At the DFT (r2SCAN) level, Ce<sub>2</sub>AcPt<sub>4</sub> [#71] shows a volume of 24.1 Å³/atom.
According to DFT (r2SCAN), NiPtAs4 [P21/c] has a volume of 17.0 Å³/atom.
At the DFT (r2SCAN) level, Ba<sub>8</sub>RhAu<sub>2</sub>Zn [#10] shows a volume of 48.0 Å³/atom.
At the r2SCAN+rVV10 level, RbSb2Cl7 [P-1] shows a volume of 29.6 Å³/atom.
At the r2SCAN+rVV10 level, RbPbMgCl<sub>6</sub> [#163] shows a volume of 31.0 Å³/atom.
According to r2SCAN+rVV10, Ba4AsBr3 [Cmmm] has a volume of 36.1 Å³/atom.
According to r2SCAN+rVV10, Rb<sub>2</sub>SnBr<sub>2</sub>F<sub>4</sub> [#139] has a volume of 22.6 Å³/atom.
According to DFT (r2SCAN), Ag<sub>3</sub>PS<sub>3</sub> [#15] has a volume of 21.2 Å³/atom.
At the DFT (r2SCAN) level, Sc<sub>3</sub>Rh<sub>2</sub>PdSn<sub>3</sub> [#189] shows a volume of 18.8 Å³/atom.
According to r2SCAN+rVV10, Ba<sub>2</sub>Te<sub>2</sub>S<sub>5</sub> [#2] has a volume of 30.1 Å³/atom.
At the DFT (r2SCAN) level, CaS<sub>3</sub>O<sub>10</sub> [#14] shows a volume of 13.8 Å³/atom.
At the DFT (r2SCAN) level, NdRh3Si2 [P6/mmm] shows a volume of 16.3 Å³/atom.
At the r2SCAN+U level, KAc<sub>2</sub>UO<sub>6</sub> [#58] shows a volume of 18.9 Å³/atom.
According to DFT (r2SCAN), CaBi2PuO8 [Cmmm] has a volume of 15.1 Å³/atom.
According to DFT (r2SCAN), GdScGeH [#139] has a volume of 17.9 Å³/atom.
At the r2SCAN+rVV10 level, Bi<sub>3</sub>MnSe<sub>6</sub> [#11] shows a volume of 27.3 Å³/atom.